Computed values

monoclinic BiMo2S2 in P21/m
functional: DFT-r2SCAN
shear modulus: 44.2 GPa
Young's modulus of elasticity: 111 GPa
ν: 0.25
mass per unit volume: 7.63 g/cm³
K: 72.6 GPa
elastic anisotropy index Aᵁ: 0.73

cubic La12Ni6Zn in Im-3
functional: DFT-r2SCAN
shear modulus: 13.2 GPa
Young's modulus of elasticity: 35.5 GPa
ν: 0.34
mass per unit volume: 6.61 g/cm³
K: 38.1 GPa
elastic anisotropy index Aᵁ: 0.24